Calculated properties

With harmonic transition-state theory on rev-vdW-DF2, we obtain for the bond scission of adsorbed AlHI2 that gives AlHI* and I* on molybdenum (110) (remark: this method missed its lab check on barriers; an adsorbate has partly split) a base-10 logarithm of the per-site reverse rate constant in s⁻¹ at 300 °C and unit coverages of 9.0.
Calculations on the IrCl3* + Si* → IrCl2* + SiCl* step on the (111) surface of Ir with harmonic transition-state theory on optB88-vdW//rev-vdW-DF2 (remark: the same calculation in rev-vdW-DF2 missed its lab check on barriers; a bond is so stretched that an adsorbate may be little more than its pieces; the barrier may be too low, as DFT didn't follow the whole path) yield a base-10 logarithm of the per-site reverse rate constant in s⁻¹ at 300 °C and unit coverages of 3.6.
With harmonic transition-state theory on RPBE//rev-vdW-DF2, we obtain for CH3CH2CH3* → CH3CHCH3* + H* on the Al-terminated Al3Ti(110) surface a base-10 logarithm of the per-site reverse rate constant in s⁻¹ at 300 °C and unit coverages of 5.1 and a log10 of the reactive sticking coefficient at 300 °C of -18.9.
Calculations on CH3CH(O)CHN(CH2)CH2* → CH3CHCHN(CH2)CH2* + O* on the Si-terminated NiSi2(111) surface with harmonic transition-state theory on rev-vdW-DF2 (remark: this method missed its lab check on barriers; a lower minimum than the products' lies just after the saddle) yield a base-10 logarithm of the per-site reverse rate constant in s⁻¹ at 300 °C and unit coverages of 4.5.
Calculations on the bond scission of adsorbed WO(OH)Cl2 that gives WO2Cl2* and H* on tungsten (110) with harmonic transition-state theory on optB88-vdW//rev-vdW-DF2 (remark: the same calculation in rev-vdW-DF2 missed its lab check on barriers; a pose with a barely broken bond is lower) yield a base-10 logarithm of the per-site reverse rate constant in s⁻¹ at 300 °C and unit coverages of 1.4.
Calculations on SiH3OH* dissociation into SiH3* and OH* on Ru(0001) with harmonic transition-state theory on RPBE//rev-vdW-DF2 (remark: it probably has a faster way to split; only an estimate, as no saddle converged; a reactant or product has no intact minimum) yield a base-10 logarithm of the per-site reverse rate constant in s⁻¹ at 300 °C and unit coverages of 7.1.
With harmonic transition-state theory on r²SCAN+rVV10//rev-vdW-DF2, we obtain for the reaction SiFN(CH3)2* → SiN(CH3)2* + F* on Ni/Si-terminated NiSi(111) (remark: the same calculation in rev-vdW-DF2 missed its lab check on barriers) a base-10 logarithm of the per-site reverse rate constant in s⁻¹ at 300 °C and unit coverages of 0.9.
With harmonic transition-state theory on rev-vdW-DF2, we obtain for bond scission in Si3H8* yielding SiH3SiH2SiH2* + H* on hexagonal MoSi2(10-11) terminated by Si atoms (remark: this method missed its lab check on barriers; a bond is so stretched that an adsorbate may be little more than its pieces; the saddle has no imaginary mode on a rigid slab; the saddle is mainly another motion than the bond's breaking) a base-10 logarithm of the per-site reverse rate constant in s⁻¹ at 300 °C and unit coverages of 0.4.
Calculations on the elementary step SiBr3I* + * → SiBr2I* + Br* on C54-TiSi2(111) with Si termination with harmonic transition-state theory on RPBE//rev-vdW-DF2 yield a base-10 logarithm of the per-site reverse rate constant in s⁻¹ at 300 °C and unit coverages of 1.1 and a log10 of the reactive sticking coefficient at 300 °C of -12.4.
Calculations on the AlI3 + NiCl2 → AlClI3 + NiCl reaction with all species adsorbed on Al/Ni-terminated NiAl(110) with harmonic transition-state theory on optB88-vdW//rev-vdW-DF2 (remark: the same calculation in rev-vdW-DF2 missed its lab check on barriers; an adsorbate has partly split; close to its periodic image, so may depend on the cell's size; only an estimate, as no saddle converged; further bonds break past the saddle) yield a base-10 logarithm of the per-site reverse rate constant in s⁻¹ at 300 °C and unit coverages of 6.7.
Calculations on dissociation of surface-bound cyclo[CCHCHCHCH] into cyclo[CCCHCHCH]* and H* on TaSi2(10-12) terminated by Si with harmonic transition-state theory on optB88-vdW//rev-vdW-DF2 (remark: the same calculation in rev-vdW-DF2 missed its lab check on barriers; the surface itself rearranges) yield a base-10 logarithm of the per-site reverse rate constant in s⁻¹ at 300 °C and unit coverages of 4.0.
Calculations on the elementary step AlH3* + CuCl* → AlH3Cl* + Cu* on Al-terminated θ-CuAl2(001) with harmonic transition-state theory on rev-vdW-DF2 (remark: this method missed its lab check on barriers; the surface itself rearranges; the saddle is only one stage's, and another may be higher; DFT didn't follow the whole path) yield a base-10 logarithm of the per-site reverse rate constant in s⁻¹ at 300 °C and unit coverages of 9.5.
Calculations on CH3NH2* → CH3NH* + H* on the Si-terminated NbSi2(10-12) surface with harmonic transition-state theory on RPBE//rev-vdW-DF2 yield a base-10 logarithm of the per-site reverse rate constant in s⁻¹ at 300 °C and unit coverages of -0.3 and a log10 of the reactive sticking coefficient at 300 °C of -7.6.
Calculations on the reaction Ir(CH2CHCH2)2* → Ir(CH2CHCH2)(CH2CHCH)* + H* on Al/Ir-terminated IrAl(110) with harmonic transition-state theory on rev-vdW-DF2 (remark: this method missed its lab check on barriers) yield a base-10 logarithm of the per-site reverse rate constant in s⁻¹ at 300 °C and unit coverages of 3.1.
Calculations on the reaction C6H6* → cyclo[CCHCHCHCHCH]* + H* on Si-terminated tetragonal WSi2(112) with harmonic transition-state theory on RPBE//rev-vdW-DF2 yield a base-10 logarithm of the per-site reverse rate constant in s⁻¹ at 300 °C and unit coverages of -1.9 and a log10 of the reactive sticking coefficient at 300 °C of -11.3.
Calculations on the surface reaction H2O(ads) + O(ads) → 2 OH(ads) on Cu(111) with harmonic transition-state theory on rev-vdW-DF2 (remark: this method missed its lab check on barriers) yield a base-10 logarithm of the per-site reverse rate constant in s⁻¹ at 300 °C and unit coverages of 9.3.
With harmonic transition-state theory on r²SCAN+rVV10//rev-vdW-DF2, we obtain for the reaction Zn(C2H5)Cl* → ZnCl* + C2H5* on Rh(111) (remark: the same calculation in rev-vdW-DF2 missed its lab check on barriers; only an estimate, as no saddle converged; the slab's lower magnetic state isn't used; a reactant or product has no intact minimum) a base-10 logarithm of the per-site reverse rate constant in s⁻¹ at 300 °C and unit coverages of 8.0.
Calculations on the O2(a) → 2 O(a) step on an Al3Ta(110) slab with Al termination with harmonic transition-state theory on optB88-vdW//rev-vdW-DF2 (remark: the same calculation in rev-vdW-DF2 missed its lab check on barriers; it probably has a faster way to split; no saddle, as the path falls straight to the products; a reactant or product has no intact minimum) yield a base-10 logarithm of the per-site reverse rate constant in s⁻¹ at 300 °C and unit coverages of -32.0.